Calculated properties

Formula  Symmetry  System  Method  Remark  Result
Al(N(CH3)2)3 adsorbed on the Al-terminated Al3Ta(110) surface  -  -  rev-vdW-DF2  this method missed its lab check on binding energies  harmonic Gibbs free energy of adsorption at 10 Pa and 200 °C -1.38 eV; harmonic Gibbs free energy of adsorption at 10 Pa and 300 °C -1.06 eV; harmonic Gibbs free energy of adsorption at 10 Pa and 400 °C -0.74 eV
zinc blende aluminium phosphide  -  boron interstitial defect (B_i)  DD-RSH-CAM  a lower state may be missing; a charge may not be stable; this method missed its lab check  (3+/2+) charge transition level above the VBM 0.63 eV; (3+/2+) charge transition level below the CBM 1.86 eV; (2+/1+) charge transition level above the VBM 0.70 eV; (2+/1+) charge transition level below the CBM 1.79 eV
ZnO (zinc(II) oxide)  No. 186  WZ, (11-22)[11-2-3] shear loading, other σij = 0  r2SCAN  -  deformation energy (17.5% strain in shear) 47.6 meV/atom; deformation energy (18.4% strain in shear) 51.4 meV/atom; deformation energy (19.2% strain in shear) 55.3 meV/atom; deformation energy (21% strain in shear) 60.0 meV/atom
gas-phase dissociation SiMe3Br → SiMe3 + Br  -  -  r2SCAN-D4//ωB97X-D3(BJ)  not checked against measurements  bond dissociation energy at 0 K 4.25 eV
amorphous In-Ga-Zn oxide (In:Ga:Zn = 2:1:1)  -  O atom (neighbours Ga at 1.81 Å (which has 4 O), Zn at 1.93 Å (4 O), Zn at 1.98 Å (4 O)), defect-free, quenched sample 3, 1 eV broadening, energy scale calibrated to ZnO's measured peak  r2SCAN with a full core hole  such values missed their lab check; a learned potential made the glass  X-ray absorption onset E_onset at the O K edge (0.25 Mb criterion) 532.22 eV; centroid energy of the O K-edge absorption spectrum between 528 and 548 eV 538.47 eV; photon energy of the 1st of 3 absorption maxima at the oxygen K edge 535.8 eV; O K-edge absorption peak energy (2nd of 3 peaks) 540.6 eV; hν at O K-edge XAS peak 3 of 3 547.2 eV
Ge (germanium)  No. 227  uniaxial tension along [100] superimposed on a constant hydrostatic pressure of 8 GPa, other stress components relaxed, stress and strain relative to the hydrostatic state  r2SCAN  -  dilatation at 15% applied strain in tension 6.7 %; dilatation at 17.5% applied strain in tension 7.8 %; dilatation at 20% applied strain in tension 8.9 %
Y-doped wurtzite AlN with Y on 16.7% of cation sites, confined to alternate (0001) planes  -  unstrained Al40Y8N48 supercell  PBEsol  not checked against measurements  lattice constant a 3.229 Å; lattice constant c 5.098 Å
a-InGaZnO4 at a low density of 5.24 g/cm³  -  O atom (bonded to 3 In and 1 Zn at 2.03 to 2.26 Å), quenched structure 5, no defects  r2SCAN  such values missed their lab check; a learned potential made the glass  nuclear quadrupole coupling constant C_Q of ¹⁷O -2.59 MHz; electric field gradient asymmetry parameter 0.80
Pca2₁ HfO2 with 6.25% Si on the cation sites  -  fully relaxed Hf30Si2O64 supercell, one special quasi-random structure  r2SCAN+rVV10  not checked against measurements; uncertain, as one strain is very soft  polycrystalline bulk modulus in the Hill approximation 196 GPa; shear modulus G (VRH) 93 GPa
self-trapped holes (peroxide, charge state +2) in amorphous In-Ga-O (In:Ga = 1:2)  -  on atoms within a few Å of an O site at the VBM, initial O–Ga bond lengths 1.85, 1.89 and 1.92 Å  DD-PBE0  a learned potential made the glass; not checked against measurements, and a related check on crystals missed; one site in one model  (2+/0) charge transition level below the CBM 2.20 eV; (2+/0) charge transition level above the VBM 1.80 eV
interstitial N at the metastable form of the Σ5 (310)[001] symmetric tilt grain boundary in θ-CuAl2  -  one solute atom per 0.91 nm²  r2SCAN  not checked against measurements; a lower structure may exist  ΔW_sep per solute atom (Rice-Wang), as-cleaved solute site, negative for embrittlement 0.98 eV; change in work of separation per unit area (solute left in its as-cleaved position) 0.17 J/m²; free surface segregation energy of an interstitial solute relative to bulk CuAl2, solute left in place on cleaving (< 0 when bound) 0.46 eV
decomposition of chemisorbed HI into hydrogen and iodine adatoms on Mo(110) pre-covered with 6.2 iodine atoms per nm²  -  cell cross-section 1.12 nm^2  r2SCAN+rVV10//rev-vdW-DF2  not checked against measurements  energy change of the surface reaction, each species adsorbed on its own -2.33 eV
hydroxylated anatase TiO2(001) at a terminal OH coverage of 4.7 nm⁻²  -  F atom (in F5Mo; bonded to Mo; one of 3 alike) of reacted MoF6 (split into F5MoO (with O from the slab, on Ti) and F (on Ti)), surface concentration Γ = 0.78 nm⁻²  r2SCAN+rVV10  the real surface's full reconstruction is left out; other products may be lower  bonded F–Mo distance 1.83 Å; height along the surface normal, measured from the adsorbate-free slab's topmost heavy atom 1.4 Å
gas-phase ion-pair formation e⁻ + AlMe(SH) → AlMe⁺ + SH⁻ + e⁻  -  -  CCSD(T)//ωB97X-D3(BJ)  not checked against measurements  thermodynamic threshold (T = 0 K) 8.12 eV
a free-standing (101) film of 8 cation layers cut from polar orthorhombic (Pca21) Hf0.5Zr0.5O2  -  polar axis c, Hf and Zr in alternate planes, with 5 H2O taken up on each face per 37 Å² cell  one-shot HSE06 on r2SCAN+rVV10 orbitals and geometries  this method missed its lab check; some molecules are loosely bound and turn easily; sensitive to the arrangement of H; the k-mesh can miss a band edge  ionisation energy from the bulk band edge (polarisation's positive face) 5.37 eV; bulk-referenced IP on the negative side of the polarization 9.09 eV
Ga-doped polar orthorhombic ZrO2 (Pca2₁) with Ga on 6.25% of cation sites and charge-compensating vacancies on 1.56% of O sites  -  (111) film with εxx = εyy = +1% in the film plane, one quasirandom Zr30Ga2O63 supercell, monodomain, index 1 for the long axis, index 3 for the polarization direction relative to fluorite  PBEsol  not checked against measurements  second-order elastic constant C44 66 GPa; second-order elastic constant C55 55 GPa; second-order elastic constant C66 92 GPa
bare Ru(0001) surface  -  reaction Ru(tmm)(CO)3 → Ru(tmm)(CO)2* + CO* (Ru(tmm)(CO)3 = tricarbonyl(trimethylenemethane)ruthenium) at a full inhibitor layer of 1,2,4-triazole (bound by triazole → C2H3N3*; 3.8 per nm²), less one molecule per cell,, simulation cell cross-section 1.57 nm²  optB88-vdW//r2SCAN+rVV10  not checked against measurements; the inhibitors move aside, over an unknown barrier; the top may be a constrained point on the way into the layer  ETS − E(separated reactants) -0.53 eV; ΔETS = ETS(with inhibitor) − ETS(without inhibitor), best site on each surface 2.62 eV
Al substituting for Ru at the Σ3 (111)[1-10] symmetric tilt grain boundary in RuAl with the CsCl structure  -  lowest-energy configuration, 0.62 nm² per antisite atom  r2SCAN  -  smallest Al-Ru interatomic spacing involving the antisite atom 2.40 Å; shortest Al-Al bond length at the antisite atom 2.57 Å; Al antisite Bader charge 1.71 e; Hirshfeld local moment of the Al antisite 0.00 μ_B; Voronoi volume of the Al antisite 13.8 Å^3
Sn_i in CDO (SiCOH), CH3/Si = 2/3  -  q = +2, EF = Eg/2 above the VBM, average of the lowest-energy sites of all cells  HSE06 on r2SCAN geometries  not checked against measurements; the glass is a bond-switching model  E_sol (ref. free Sn atom) 0.38 eV
Ti (titanium)  No. 194  solute Ag atoms  optB86b-vdW on r2SCAN geometries  the same calculation in r2SCAN missed its lab check  activation energy for interstitial diffusion at equilibrium, referenced to the most stable site 3.03 eV
(111)-oriented Si slab with each top Si atom singly terminated by H  -  recoil ejection of SiH from the surface, kick 25° from the outward normal at a random open azimuth to the group SiH as a whole, which has 3 Si-Si bonds to the surface and whose Si lies 1.50 Å below the highest atom, 1.15 nm² cell at 0 K  PBEsol on r2SCAN geometries  the same calculation in r2SCAN missed its lab check on differences between elements' cohesive energies  unrelaxed removal energy of neutral SiH (all atoms fixed) 6.85 eV
the gas-phase dissociative electron attachment e⁻ + Te(vinyl)Cl → TeCl⁻ + C2H3  -  -  ωB97M-V//ωB97X-D3(BJ)  not checked against measurements  thermodynamic threshold (T = 0 K) 0.27 eV
an adlayer of CH3 on Rh(111)  -  1.01 nm² cell  RPBE//rev-vdW-DF2  -  average adsorption energy per adsorbate at a coverage of 9.9 nm⁻² (negative if bound) -1.05 eV
wurtzite AlN with B on 4.17% of the cation sites  -  (0001) film at +1% biaxial strain, one quasi-random Al46B2N48 cell, single domain  LDA  not checked against measurements  piezoelectric coefficient e33 1.83 C m⁻²; piezoelectric coefficient e31 -0.60 C m⁻²; piezoelectric coefficient e15 -0.26 C m⁻²; effective e31 of a clamped film -1.19 C m⁻²